At the r2SCAN+rVV10 level, NaTl2BiF6 in R-3 shows a formation energy of -2.40 eV per atom.